Computed values

r2SCAN+rVV10 predicts that CuPaSn2S5 (Cmc21) has a V_zz(Cu) of -3.09 ×10²¹ V/m², an EFG asymmetry (Cu) of 0.74, a magnitude of C_Q(Cu) of 16.4 MHz and a frequency of the uppermost Cu NQR line of 8.92 MHz.

r²SCAN predicts that La2Fe2C2N (C2/m, #12) has a V_zz(La) of 11.7 ×10²¹ V/m², an EFG asymmetry (La) of 0.64, a magnitude of C_Q(La) of 58.2 MHz, a frequency of the uppermost La NQR line of 11.9 MHz, a V_zz(Fe) of 2.82 ×10²¹ V/m² and an EFG asymmetry (Fe) of 0.41.

r2SCAN+rVV10 predicts that Rb3Bi2ScSe6 (C2/m, #12) has a V_zz(Bi) of -2.11 ×10²¹ V/m², an EFG asymmetry (Bi) of 0.06, a magnitude of C_Q(Bi) of 21.6 MHz, a frequency of the uppermost Bi NQR line of 3.59 MHz, a V_zz(Sc) of 0.59 ×10²¹ V/m² and an EFG asymmetry (Sc) of 0.36.

r²SCAN predicts that Sc3BSb (Pm-3m, #221) has a V_zz(Sc) of -12.5 ×10²¹ V/m², an EFG asymmetry (Sc) of 0.00, a magnitude of C_Q(Sc) of 66.5 MHz, a frequency of the uppermost Sc NQR line of 14.2 MHz, a V_zz(B) of 0.00 ×10²¹ V/m² and a V_zz(Sb) of 0.00 ×10²¹ V/m².

r2SCAN+rVV10 predicts that TaS2 (R-3m, #166) has a V_zz(Ta) of -15.9 ×10²¹ V/m², an EFG asymmetry (Ta) of 0.00, a magnitude of C_Q(Ta) of 1220 MHz and a frequency of the uppermost Ta NQR line of 261 MHz.

r²SCAN predicts that Mn3CoAs4 (P2/m, #10) has a V_zz(Co) of -1.26 ×10²¹ V/m², an EFG asymmetry (Co) of 0.71, a magnitude of C_Q(Co) of 12.7 MHz and a frequency of the uppermost Co NQR line of 2.59 MHz.

r2SCAN+rVV10 gives C6H6BrCdNO3 (P-1) a V_zz(N) of -6.87 ×10²¹ V/m², an EFG asymmetry (N) of 0.17, a magnitude of C_Q(N) of 3.40 MHz, a frequency of the uppermost N NQR line of 2.69 MHz, a V_zz(Cd) of -4.72 ×10²¹ V/m² and an EFG asymmetry (Cd) of 0.57.

r²SCAN gives Cu13MoSi3S16 (P-43n, #218) a V_zz(Mo) of 0.00 ×10²¹ V/m², a V_zz(Si) of 0.17 ×10²¹ V/m² and an EFG asymmetry (Si) of 0.00.

r²SCAN predicts that Zr2Ti3Al (P-62c, #190) has a V_zz(Zr) of 1.60 ×10²¹ V/m², an EFG asymmetry (Zr) of 0.00, a magnitude of C_Q(Zr) of 6.81 MHz, a frequency of the uppermost Zr NQR line of 2.04 MHz, a V_zz(Ti) of 4.12 ×10²¹ V/m² and an EFG asymmetry (Ti) of 0.11.

r²SCAN gives Y2Ru2Al (Immm, #71) a V_zz(Al) of 4.09 ×10²¹ V/m², an EFG asymmetry (Al) of 0.53, a magnitude of C_Q(Al) of 14.5 MHz and a frequency of the uppermost Al NQR line of 4.15 MHz.

r²SCAN gives ScPt6Cu (P4/mmm, #123) a V_zz(Sc) of -0.56 ×10²¹ V/m², an EFG asymmetry (Sc) of 0.00, a magnitude of C_Q(Sc) of 2.97 MHz, a frequency of the uppermost Sc NQR line of 0.636 MHz, a V_zz(Cu) of 0.63 ×10²¹ V/m² and an EFG asymmetry (Cu) of 0.00.

r²SCAN gives YNi2Al2 (P4/nmm, #129) a V_zz(Y) of 3.00 ×10²¹ V/m² and an EFG asymmetry (Y) of 0.00.

r²SCAN predicts that RhIrZn4Ge2 (P-6m2) has a V_zz(Rh) of -3.35 ×10²¹ V/m² and an EFG asymmetry (Rh) of 0.00.

r2SCAN+rVV10 gives CrHfTe4 (P2/m) a V_zz(Cr) of 1.81 ×10²¹ V/m², an EFG asymmetry (Cr) of 0.54, a magnitude of C_Q(Cr) of 6.55 MHz, a frequency of the uppermost Cr NQR line of 3.43 MHz, a V_zz(Hf) of -8.82 ×10²¹ V/m² and an EFG asymmetry (Hf) of 0.49.

r²SCAN gives Hf3VRu2 (P4/mmm, #123) a V_zz(V) of 4.16 ×10²¹ V/m², an EFG asymmetry (V) of 0.00, a magnitude of C_Q(V) of 5.23 MHz, a frequency of the uppermost V NQR line of 1.12 MHz, a V_zz(Ru) of -3.12 ×10²¹ V/m² and an EFG asymmetry (Ru) of 0.00.

r²SCAN predicts that CsKZnH4 (Cmcm, #63) has a V_zz(Cs) of -9.90 ×10²¹ V/m², an EFG asymmetry (Cs) of 0.27, a magnitude of C_Q(Cs) of 0.821 MHz, a frequency of the uppermost Cs NQR line of 0.175 MHz, a V_zz(K) of 3.21 ×10²¹ V/m² and an EFG asymmetry (K) of 0.18.

r2SCAN+rVV10 predicts that Sc4PI5 (C2/m, #12) has a V_zz(P) of -1.50 ×10²¹ V/m² and an EFG asymmetry (P) of 0.38.

r²SCAN predicts that LaZn2 (P6/mmm, #191) has a V_zz(La) of 1.87 ×10²¹ V/m², an EFG asymmetry (La) of 0.00, a magnitude of C_Q(La) of 9.30 MHz, a frequency of the uppermost La NQR line of 1.99 MHz, a V_zz(Zn) of 7.90 ×10²¹ V/m² and an EFG asymmetry (Zn) of 0.00.

r²SCAN predicts that BaPtZn2 (Cmcm, #63) has a V_zz(Ba) of -11.1 ×10²¹ V/m², an EFG asymmetry (Ba) of 0.83, a magnitude of C_Q(Ba) of 63.1 MHz, a frequency of the uppermost Ba NQR line of 34.9 MHz, a V_zz(Zn) of 6.62 ×10²¹ V/m² and an EFG asymmetry (Zn) of 0.19.

r²SCAN predicts that Ba2ZrTiO6 (Fm-3m, #225) has a V_zz(Ba) of 0.00 ×10²¹ V/m², a V_zz(Zr) of 0.00 ×10²¹ V/m², a V_zz(Ti) of 0.00 ×10²¹ V/m², a V_zz(O) of 0.99 ×10²¹ V/m², an EFG asymmetry (O) of 0.00 and a magnitude of C_Q(O) of 0.612 MHz.

r²SCAN predicts that Tb2Au2In (P4/mbm, #127) has a V_zz(In) of 6.94 ×10²¹ V/m², an EFG asymmetry (In) of 0.00, a magnitude of C_Q(In) of 130 MHz and a frequency of the uppermost In NQR line of 21.6 MHz.

r²SCAN gives YScInGa (P4mm) a V_zz(Y) of -0.75 ×10²¹ V/m², an EFG asymmetry (Y) of 0.00, a V_zz(Sc) of 0.57 ×10²¹ V/m², an EFG asymmetry (Sc) of 0.00, a magnitude of C_Q(Sc) of 3.01 MHz and a frequency of the uppermost Sc NQR line of 0.646 MHz.

r²SCAN gives BaRu2O8 (C2/m, #12) a V_zz(Ba) of 10.0 ×10²¹ V/m², an EFG asymmetry (Ba) of 0.14, a magnitude of C_Q(Ba) of 57.1 MHz, a frequency of the uppermost Ba NQR line of 28.6 MHz, a V_zz(Ru) of -6.78 ×10²¹ V/m² and an EFG asymmetry (Ru) of 0.56.

r2SCAN+U predicts that K3Ta2MoO9 (C2/m, #12) has a V_zz(Ta) of 18.5 ×10²¹ V/m², an EFG asymmetry (Ta) of 0.03, a magnitude of C_Q(Ta) of 1420 MHz, a frequency of the uppermost Ta NQR line of 304 MHz, a V_zz(Mo) of 0.51 ×10²¹ V/m² and an EFG asymmetry (Mo) of 0.63.